monoclinic hafnium oxide, Sc dopant on a Hf site paired with a Sn dopant on a Hf site
functional: r²SCAN
binding energy (positive if they attract) (Sc_Hf(-1) + Sn_Hf(0) → Sc_Hf–Sn_Hf(-1)): 0.02 eV
binding energy (positive if they attract) (Sc_Hf(-1) + Sn_Hf(-2) → Sc_Hf–Sn_Hf(-3)): -0.26 eV